{"formula": "monoclinic HfO5Te", "sg": "Cc", "xc": "r²SCAN", "crystal density [g/cc]": 7.67, "E_hull (compound itself excluded from the hull) [meV per atom]": 91, "cohesive energy [eV per atom]": 5.36}